6-atom Nb cluster on the bare m-HfO<sub>2</sub>(-111) surface, most stable configuration found, no reaction with the surface
functional: r2SCAN+rVV10
remark: this method missed its lab check
E<sub>form</sub> per atom (vs. bulk metal): 1.84 eV
per-atom atomisation energy of the adsorbed cluster into gas-phase atoms, leaving the clean slab: 4.92 eV
dissociation energy into adsorbed 4-atom and 2-atom clusters: 2.64 eV
dissociation energy into adsorbed 3-atom and 3-atom clusters: 2.42 eV

bare (110) surface of NiAl, ordered monolayer of the amine C8H19N (R-NH2 → RNH2*, R = octyl), coverage 3.46 molecules nm⁻², 2 per surface cell
functional: r2SCAN+rVV10 on rev-vdW-DF2 geometries
remark: not checked against measurements
reaction energy per molecule relative to the uncoated surface and gas-phase molecules (negative = favorable): -1.46 eV
Φ<sub>bare</sub>: 4.88 eV

vitreous HfAl<sub>2</sub>O<sub>5</sub>, reaction Hf-O + NH3 → Hf-NH2 + H-O of one molecule with one Hf-O bond, at one 1.95 Å bond in a linkage with Hf–O–Al angle 161°, chosen for a low saddle-point energy, nearest neighbours 6 O for the attacked Hf and 1 Al plus 1 Hf for the leaving O
functional: r2SCAN+rVV10
remark: barely checked against measurements; a learned potential made the glass; other bonds change too; probably about 0.2 eV too low, to judge by coupled cluster on molecules; the search is unsure in glasses with a metal; next to no barrier is left with zero-point energy; the attacked bond doesn't fully break
E<sub>act</sub> with respect to the molecule's most favorable state next to the bond: 0.03 eV

sinoite (N<sub>2</sub>OSi<sub>2</sub>), point defect Cu<sub>i</sub>, ground-state configuration along the migration path
functional: DFT-HSE06
remark: the supercell may bias an open shell's anisotropy; not checked against measurements
P<sub>min</sub> (q = 0), lowest principal value of the elastic dipole tensor P<sub>ij</sub> (P > 0 for expansion): 4.8 eV
middle principal value of the elastic dipole tensor P<sub>ij</sub> at q = 0 (positive = expands the crystal): 4.9 eV
largest principal value of the elastic dipole tensor in charge state 0 (positive for lattice expansion): 5.8 eV

a-InGaZnO<sub>4</sub> at a low density of 4.75 g/cm³, In atom (neighbours O at 2.06, 2.18 and 2.18 Å; nearest metal Ga at 2.97 Å; 3.76 Å from the defect) with the most spin in its sphere at an O vacancy holding one H (charge 0; as H on metal; the missing O was bonded to 1 In, 1 Ga and 1 Zn; nearest metals In at 2.1 Å, Zn at 2.1 Å, Ga at 3.0 Å, Ga at 3.5 Å and Zn at 3.7 Å)
functional: LAK on r2SCAN geometries
remark: not checked against measurements; a learned potential made the glass; the isotropic part lacks core polarization; this form is never the stable one in HSE06
isotropic part of the ¹¹⁵In hyperfine tensor: 7171 MHz
A<sub>min</sub>(¹¹⁵In) (hyperfine principal value of smallest magnitude): 7064 MHz
principal hyperfine parameter A<sub>ii</sub> of ¹¹⁵In (second largest in magnitude): 7072 MHz
¹¹⁵In A-tensor principal value (largest by absolute value): 7378 MHz

gaseous AlBr3(SMe2), name: tribromo(dimethyl sulfide)aluminium
functional: binary-encounter-Bethe (BEB) theory on G0W0 levels//ωB97X-D3(BJ)
remark: not checked against measurements
peak position of the electron-impact ionization cross section: 62 eV

splitting of surface-bound Ta(CH<sub>3</sub>O)<sub>4</sub>N into surface-bound Ta(CH<sub>3</sub>O)<sub>3</sub>N and CH<sub>3</sub>O on the nitrogen-terminated (10-11) face of the epsilon phase of TaN
functional: r2SCAN+rVV10//rev-vdW-DF2
remark: the same calculation in rev-vdW-DF2 missed its lab check
forward barrier E<sub>a</sub>,fwd, referenced to the adsorbed reactant: 0.24 eV

N diffusion along the Σ7 (0001) twist grain boundary in hcp Ru
functional: DFT-PBEsol
remark: the same calculation in r2SCAN missed its lab check
activation energy for migration of interstitial N along [3-1-20]: 1.76 eV
activation energy for migration of interstitial N along [-15-40]: 1.76 eV

diamond-cubic Ge [Fd-3m], Al on Ge's site next to interstitial F, at the measured lattice, charge 0, C1 but nearly Cs symmetry, local vibrational mode: the highest of 4, shared by the defect's Al and F
functional: DFT-PBEsol
remark: the cell may be too small
harmonic frequency calculated in the 64-atom host supercell with one k-point: 595 cm⁻¹

O<sub>3</sub> on CH<sub>2</sub>CHCH<sub>2</sub>-precovered Ir(211) (1.8 CH<sub>2</sub>CHCH<sub>2</sub>/nm²), surface cell area 1.09 nm²
functional: rev-vdW-DF2
remark: this method missed its lab check on clean surfaces; a stray imaginary mode, so a lower structure may lie near; an adsorbed state may be short-lived; it may split as it lands
energy of adsorption (negative = exothermic): -3.61 eV

AlGaSb<sub>2</sub> [#115], point defect Mo<sub>Ga</sub>, ordered alloy
functional: DD-RSH-CAM
nearest-neighbour distance d<sub>NN</sub> of Mo (neighbour: Sb), charge +1: 2.67 angstrom
Δr(Mo) from the lattice site, q = +1: 0.07 angstrom
nearest-neighbour distance d<sub>NN</sub> of Mo (neighbour: Sb), charge 0: 2.70 angstrom
Δr(Mo) from the lattice site, q = 0: 0.15 angstrom
nearest-neighbour distance d<sub>NN</sub> of Mo (neighbour: Sb), charge -1: 2.72 angstrom
Δr(Mo) from the lattice site, q = -1: 0.05 angstrom

WN [Pm-3m], Y on W's site, rich limits set by the pure elements or spontaneous vacancies, ignoring other compounds
functional: RPBE on r2SCAN geometries
remark: not checked against measurements
dissolution energy of Y from bulk Y (W-rich): 1.10 eV
dissolution energy of Y from bulk Y (N-rich): 0.63 eV

gallium zinc oxide (amorphous, 1 Ga per 1 Zn), O atom (bonded to 2 Ga and 1 Zn; 3.54 Å from the defect) at interstitial H (charge -1; as H on metal; nearest metals Zn at 1.6 Å, Zn at 2.2 Å, Zn at 2.4 Å, Zn at 2.8 Å and Ga at 2.8 Å)
functional: DFT-r2SCAN
remark: not checked against measurements; a learned potential made the glass; usually not the lowest form at this charge; includes a lasting rearrangement of the glass; without the cell's charged background, about 0.2 eV higher per unit of positive charge; with the core hole its sign may differ
initial-state ΔBE(O 1s) vs. the O mean in the defect-free film: 0.16 eV
initial-state oxygen 1s core-electron binding energy minus that of the same atom without the defect: -0.06 eV

cassiterite (O<sub>2</sub>Sn), point defect Cu<sub>i</sub>, q = +2, 1 unpaired spin, defect density 1e20 cm⁻³, without phonon-carrier scattering
functional: HSE06 (partly with r2SCAN force constants) + T-matrix and Boltzmann transport
remark: the same calculation in r2SCAN missed its lab check on dopants that give free carriers; the defect's scattering is probably a little low; leaves out scattering by the defect's spin or reorientation
avg. phonon-defect relaxation rate 1/τ<sub>def</sub> (f = 1.5 THz): 4.0 ns⁻¹
avg. phonon-defect relaxation rate 1/τ<sub>def</sub> (f = 2 THz): 17 ns⁻¹
avg. phonon-defect relaxation rate 1/τ<sub>def</sub> (f = 3 THz): 88 ns⁻¹
avg. phonon-defect relaxation rate 1/τ<sub>def</sub> (f = 4 THz): 100 ns⁻¹
avg. phonon-defect relaxation rate 1/τ<sub>def</sub> (f = 6 THz): 120 ns⁻¹
avg. phonon-defect relaxation rate 1/τ<sub>def</sub> (f = 8 THz): 110 ns⁻¹

amorphous SiO2 with 4.1 OH per nm², band of the bend of OH bonded to Si (mixed with the antisymmetric Si-O stretch of OH bonded to Si; the 3rd highest in wavenumber of 3 such; one mode per cell) at the reacting site before the step O-H* + (O)2Hf(NEtMe)2* → (O)3Hf(NEtMe)* + HNEtMe (earlier: Hf(NEtMe)4 binds at O-H and loses NEtMe as HNEtMe, then the grafted group loses NEtMe as HNEtMe to another O-H), 1.5 nm² cell
functional: r2SCAN+rVV10
remark: not checked against measurements; one small patch, and a learned potential made the glass
integrated IR absorption intensity per cell, polarised along the surface normal: 0.2 km/mol

bare (110)-oriented Mo, band of the antisymmetric C-H stretch of CH2 bonded to C and three Mo (one mode per cell) at the reacting site before the step Et* + H* → C2H6 (earlier: C2H6 dissociates at a bond to H), cell area 1.1 nm²
functional: r2SCAN+rVV10
remark: not checked against measurements
integrated IR absorption intensity per cell, polarised along the surface normal: 0.0 km/mol